Simulation summary

With rev-vdW-DF2, we obtain for HCO on the (0001) surface of ruthenium precovered with 5.9 C2H5 species per nm² (1.02 nm² surface supercell) (remark: the layer rearranges into a higher form than its reference, and a lower one may exist; an adsorbed state may be short-lived) a nearest-neighbour C_ads–Ru_surf distance of 2.05 Å, a nearest-neighbour O_ads–Ru_surf distance of 2.10 Å, a C–H bond length in the adsorbate of 1.11 Å and a C–O bond length in the adsorbate of 1.31 Å.